Li2CdI4(211) in I-42m, #121 | r2SCAN+rVV10 | specific surface energy: 0.23 J m-2
HfBeBi(201) in P4/nmm, #129 | r2SCAN+rVV10 (remark: perhaps lowered by a distortion) | specific surface energy: 0.28 J m-2
Ti3TlN(310) in Pm-3m, #221 | DFT-r2SCAN | specific surface energy: 1.85 J m-2
Sc3Pt2In3(21-30) in P-62m, #189 | DFT-r2SCAN | specific surface energy: 1.38 J m-2
La4ThSb5(100) in I4/m, #87 | DFT-r2SCAN | specific surface energy: 0.77 J m-2
V12CrSi3 in Pmmm, (103) surface | DFT-r2SCAN | specific surface energy: 2.74 J m-2
K2CuCl5(101) in I4mm, #107 | r2SCAN+rVV10 (remark: may be polar) | specific surface energy: 0.20 J m-2
Ti2GaSi3(015) in Amm2, #38 | DFT-r2SCAN | specific surface energy: 1.83 J m-2
Hf3ZrN4(10-11) in P6_3/mmc, #194 | DFT-r2SCAN | specific surface energy: 2.23 J m-2
BaAgGa6(211) in P4/mmm, #123 | DFT-r2SCAN | specific surface energy: 0.82 J m-2
CdIn5O8 in F-43m, (111) surface | DFT-r2SCAN | specific surface energy: 0.79 J m-2
Zn2Sn2SbAs3(310) in C2, #5 | r2SCAN+rVV10 | specific surface energy: 0.81 J m-2
ZrMo7(113) in P4/mmm, #123 | DFT-PBEsol | specific surface energy: 3.07 J m-2
Mn2GaGe in P21, (10-1) surface | DFT-r2SCAN | specific surface energy: 1.12 J m-2
BaMgCrF7 in P21/c, (100) surface | r2SCAN+U | specific surface energy: 0.58 J m-2
ZrGa4C4(0001) in P-3m1, #164 | DFT-r2SCAN | specific surface energy: 0.48 J m-2
Te2O5(100) in P2_1, #4 | DFT-r2SCAN | specific surface energy: 0.73 J m-2
SrPtO3(130) in Cmcm, #63 | DFT-r2SCAN | specific surface energy: 1.22 J m-2
YRh2Si(11-23) in P6_3/mmc, #194 | DFT-r2SCAN | specific surface energy: 1.91 J m-2
ZnAlPSe(01-18) in R3m, #160 | DFT-r2SCAN | specific surface energy: 0.73 J m-2
TaRu2(101) in Pnma, #62 | DFT-r2SCAN | specific surface energy: 2.90 J m-2
CdZn3S4 in P-43m, (310) surface | r2SCAN+rVV10 | specific surface energy: 0.87 J m-2
Mn3Si2Se6(0001) in P-31c, #163 | DFT-r2SCAN (remark: may be polar) | specific surface energy: 0.61 J m-2
Cu2Ga2Te3S in C2, (110) surface | r2SCAN+rVV10 | specific surface energy: 0.53 J m-2